Computed values

extra O atom at an interstitial site near the amorphous HfO2/amorphous InGaZnO4 interface, 1.1 Å into the amorphous HfO2 from interface 2, bonded to 1 Hf + 1 O + 1 Zn at charge +2, bonded to 3 Hf at charge -2 by HSE (remark: one site in one model; a metastable level; the glass itself may hold the carrier; its depth differs with its charge; this method missed its lab check; includes rebonding) -> ε_vert(+1→0) − E_VBM(a-InGaZnO4) 2.74 eV, E_relax after vertical transition (+1 → 0) 1.96 eV, configuration coordinate displacement ΔQ for the +1/0 transition 18.3 amu^½ Å
copper substituting for gallium near the interface of amorphous Al2O3 on amorphous InGaZnO4, 0.5 Å into the amorphous InGaZnO4 from interface 2, at a site bonded to 5 O by HSE (remark: one site in one model; includes rebonding) -> ε_vert(0→-1) − E_VBM(a-InGaZnO4) 2.57 eV, E_relax after vertical transition (0 → -1) 1.27 eV, ε_vert(-1→0) − E_VBM(a-InGaZnO4) 0.22 eV, E_relax after vertical transition (-1 → 0) 1.08 eV, configuration coordinate displacement ΔQ for the 0/-1 transition 7.7 amu^½ Å